DFT results

CdHg$_{4}$S$_{2}$Se$_{3}$ in No. 44 by HSE06 => calculated minimum direct band gap 0.308 eV, harmonic average of the effective mass of holes over crystal directions 0.087 m_e
AgInTe$_{2}$ in No. 122, point defect Al$_{In}$, with 10% aluminum by HSE06 => cell parameter a 6.517 Å, c-axis length 12.75 Å, mean distance between the dopant and its 4 nearest neighbours 2.644 Å, relative change in volume per atom -1.026 %